formula	space group	system	theory	change in total supercell magnetisation on introducing a vacancy [Bohr magnetons]
Rb2CdZnH2Te2	Pmc21	neutral Zn vacancy	r2SCAN+rVV10	0.00
NaSr3SiS3	P-1	neutral S vacancy	DFT (r2SCAN)	0.00
CoMn3MoN5	P63mc	neutral N vacancy	DFT (r2SCAN)	0.34
CuSc₃O₆	R3	neutral O-site vacancy (V(O))	DFT (r2SCAN)	-2
Li₈HfO₆	R3̄	neutral O-site vacancy (V(O))	DFT (r2SCAN)	0.00
clinopyroxene CaCoSi₂O₆	-	neutral O-site vacancy (V(O))	r2SCAN+U	0.00
InZr₂N₂	P4/nmm	neutral In-site vacancy (V(In))	DFT (r2SCAN)	0.00
ScAl(BO₃)₂	P2/c	neutral O-site vacancy (V(O))	DFT (r2SCAN)	0.00
Zn₂Ni₁₁O₁₃	Immm	neutral Ni-site vacancy (V(Ni))	r2SCAN+U	0.00
LaBe3CoAlO7	P31c	neutral O vacancy	r2SCAN+U	0.00
δ-dinickel silicide	-	neutral Ni-site vacancy (V(Ni))	DFT (r2SCAN)	0.00
BaCa₁₁Si₄Se₁₀	P2₁/m	neutral Se-site vacancy (V(Se))	DFT (r2SCAN)	0.88
Zr₂Ag₂Al	I4/mmm	neutral Zr-site vacancy (V(Zr))	DFT (r2SCAN)	0.00
Si₂As₂H₇	P2₁/c	neutral Si-site vacancy (V(Si))	DFT (r2SCAN)	0.00
Zr₃TeO₈	P1̄	neutral O-site vacancy (V(O))	DFT (r2SCAN)	0.00
Ba2PtSe	P63/mmc	neutral Se vacancy	r2SCAN+rVV10	0.81